First-principles data

Q: What does B3LYP give for SeOF2 [#1] (at 3 GPa)?
A: The computed band gap Eg is 5.3 eV.

Task: estimate the r2SCAN result for AgCu2Al4 [I4/mmm] (on the lattice of RhCu2Al4).
Answer: computed band gap Eg 0.0 eV

Q: What does LDA give for rhombohedral perovskite KNbO3 (+1.5% strain applied along the [11-20] axis)?
A: The computed band gap Eg is 1.8 eV.

Task: estimate the HSE06 result for ordered CaGa1.5Al0.5 [#8].
Answer: computed band gap Eg 0.0 eV

Task: estimate the PBEsol result for PbGe2S6 [#43] (remark: doubtful: the cell's symmetry or starting geometry may have kept it from a lower structure).
Answer: computed band gap Eg 0.8 eV

Task: estimate the HSE06+D3(BJ) result for ScSb2Se2S2Br [#12] (-2% strain applied along the [010] axis).
Answer: computed band gap Eg 1.8 eV

Task: estimate the vdW-DF3-opt2 result for ordered PtAl0.75Ga0.25 [#229].
Answer: computed band gap Eg 0.0 eV

Task: estimate the DD-r²SCANH result for BaSr2Zn3O6 [C2].
Answer: computed band gap Eg 5.0 eV